Simulation summary

When the etch step NF3(g) → F (on 1 Si) + NF2 (on 1 Si) (NF3 breaking its N-F bond) on adsorbate-free Si(100)-p(2×2), buckled dimers (surface unit cell of 1.18 nm²) is calculated with r2SCAN+rVV10 (remark: not checked against measurements), the reaction barrier with respect to the adsorbed reactant is 0.13 eV, the energy of the TS referenced to the separated reactants is -0.17 eV, the activation energy of the reverse reaction is 4.58 eV and the max_(i<j) (E_j − E_i) along the reaction path is 0.13 eV.
We ran ωB97M-V//r2SCAN+rVV10 with a CCSD(T) cluster correction on the reaction N-H* + AlMe2(OiPr) → N-AlMe(OiPr)* + CH4 (first ligand exchange) on NH2-covered α-cristobalite SiO2(101) (4.9 groups per 100 Å²) (surface cell area 1.63 nm²) (remark: r2SCAN+rVV10 missed its lab check on barriers; the surface is metastable, as it has a lower form) and found that its activation energy with respect to the adsorbed reactant is 1.48 eV, its apparent barrier referenced to separated reactants is -0.16 eV and its ΔE‡_rev (adsorbed products) is 2.29 eV.